CsRbV2N4 in F-43m | PBEsol | volume 17.5 Å³/atom
Mg8Au3Sn2 in #65 | MACE-MPA-0 (machine-learned potential) | volume 23.0 Å³/atom